Simulation summary

- monoclinic HfO2 (P21/c), Nb on Hf's site, net spin 0 μB at charge +1 and 1 μB at charge 0: HISS (remark: the host also self-traps holes; such values missed their lab check) photoluminescence linewidth at 0 K for recombination of a valence-band hole with the defect in charge state 0 0.59 eV
- w-AlN:Sc with Sc at 4.17% of cation sites, stress-free, Al₄₆Sc₂N₄₈ SQS supercell, one configuration, monodomain: DFT (r2SCAN) C11 392 GPa, C12 139 GPa, C13 110 GPa, C33 358 GPa, C44 119 GPa
- gas-phase reaction [Ga(SMe)3]2 → 2 Ga(SMe)3: a collision-limit estimate on CCSD(T)//PBE0-D3(BJ) (remark: not checked against measurements) log10 of an upper bound on the high-pressure rate constant in s⁻¹ at 200 °C 6.6, log10 of an upper bound on the high-pressure rate constant in s⁻¹ at 300 °C 8.8, log10 of an upper bound on the high-pressure rate constant in s⁻¹ at 400 °C 10.3
- dehydrated surface of amorphous SiO₂ bearing strained, exposed Si centers and 1.4 free OH groups per square nanometer, SnCl4 adsorbed, A = 1.45 nm², P = 10 Pa: transition-state theory on optB88-vdW//r2SCAN+rVV10 (remark: not checked against measurements; one patch of a glass that a learned potential made; the slab has a lower form) log10 of the equilibrium fractional coverage by the intact molecule at 250 °C, ignoring reactions -4.8